{"compound": "Mg4TeSe2S", "space_group": "P-4m2", "method": "r2SCAN+rVV10", "calculated lowest direct energy gap with spin–orbit effects [eV]": 2.50}